Calculated properties

When a nearest-neighbor Ga_Si–V_Si pair in 4H-carborundum (Si(h) and Si(k) sites, total magnetization 3 μ_B (q = -2) and 2 μ_B (q = -3)) is calculated with DFT-HSE06 (remark: the spin is unsure; the pair isn't bound at some charges; such energies were too low in their lab check), the vertical emission energy if radiative (electron capture at charge -2) is 0.16 eV, the vertical photoionization energy (electron release from charge -3) is 0.82 eV, the vertical emission energy if radiative (hole capture at charge -3) is 2.32 eV and the vertical photoionization energy (hole release from charge -2) is 2.98 eV.